r²SCAN molecular dynamics run on rearranged form of amorphous SiO2 with F, one impact of a neutral 15 eV Ar atom, incident along the normal, aimed at a point 0.1 Å from the highest atom, which is F, on a line that passes 0.10 Å from F 0.8 Å above the top and 1.02 Å from Si 0.4 Å below the top, slab at 0 K, depths below the host's highest atom, negative above it (remark: one trajectory, not a mean; a learned potential made the glass) finished: nearest-neighbor distance d_NN of the projectile at 111.8 fs = 2.86 Å, nearest-neighbor distance d_NN of the projectile at 153.2 fs = 2.95 Å, nearest-neighbor distance d_NN of the projectile at 279.1 fs = 3.20 Å, nearest-neighbor distance d_NN of the projectile at 405.1 fs = 3.52 Å, nearest-neighbor distance d_NN of the projectile at 573.1 fs = 2.99 Å, nearest-neighbor distance d_NN of the projectile at 699.1 fs = 2.68 Å